| Compound | Symmetry | Case | Functional | Remark | Result |
|---|---|---|---|---|---|
| Rb2KRhF6 | Fm-3m | (110) surface, 12.6 Å film | r2SCAN | - | IP 4.8 eV |
| Ba₂LaNbO₆ | C2/m | substitutional Lu on the Ba site, site fraction 1/6 | r2SCAN | - | substitution energy E_sub 1.1 eV |
| TaS₂H | R3m | 2D sheet, 4 monolayers | HSE06+D3 | - | vertical distance between the top and bottom atoms 22.50 Å; average layer-to-layer distance 6.422 Å |
| Ti₂Ta₄Nb | P1̄ | - | PET-MAD-S 1.6 (machine-learned potential) | - | lowest zone-center optical phonon frequency (negative if imaginary) 55.10 cm^-1 |
| Hf₄Ti₃C₂N₅ | R3m | substitutional P on the N site (site 2 of 5), with 20% phosphorus | AM05 | - | density of states within about 0.4 eV of the Fermi energy 0.333 states/eV per atom |
| In₅GaP₅As | Cm | substitutional Se on the P site (site 5 of 5), site fraction 1/15 | PBEsol | doubtful | substitution energy E_sub 0.0 eV |
| AgSn4Sb5 | I4/mmm | (001) surface, 15.0 Å film | r2SCAN | - | density of states within about 0.2 eV of the Fermi energy 0.412 states/eV per atom |
| HfTiZn₂ | P4/mmm | substitutional W on the Ti site, site fraction 1/8 | r2SCAN | - | calculated E_LUMO − E_HOMO 0.000 eV |
| Nb₃Ru₄In | R3̄m | substitutional Sc on the Nb site (8-fold site), site fraction 1/12 | MS1 | - | density of states within about 0.4 eV of the Fermi energy 0.891 states/eV per atom |
| BaNb₂O₆ | Pbam | - | r2SCAN | - | heat of formation -3.1 eV per atom |
| (101) Mg₂Au₃Bi surface | P4/mmm | 9.5 Å thick | HSE06 | - | calculated bandgap energy 0.0 eV |
| Ba₂Se₃S | P1 | substitutional N on the S site, with 25% nitrogen | PBEsol | - | calculated width of the largest electronic gap close to E_F 0.368 eV; calculated E_LUMO − E_HOMO 0.368 eV |
| Ga₄Al₃As₇ | R3 | neutral Ga on the As site (next to 2 Al and 2 Ga), 56 atoms per supercell | HSE06 | - | calculated width of the largest electronic gap close to E_F 1.392 eV; calculated E_LUMO − E_HOMO 0.000 eV |
| Heusler LiNi₂Ge | - | substitutional Mn on the Ni site, site fraction 1/16 | PET-OMat-S (machine-learned potential) | - | substitution energy E_sub 0.7 eV |
| HfFe₅ | F4̄3m | - | r2SCAN | - | density of states within about 0.4 eV of the Fermi energy 0.396 states/eV per atom; spin polarisation near the Fermi level -19.31 %; maximum site-projected spin moment 3.038 μB |
| (101̄0) Y₆PdBi₂ surface | P6̄2m | 7.2 Å thick | PET-MAD-S 1.6 (machine-learned potential) | - | surface energy per unit area 0.9 J m-2 |